Calculated properties

Task: estimate the DFT (PBEsol) result for Zr3Ta5N6 [C2/m, no. 12].
Answer: bulk modulus 281 GPa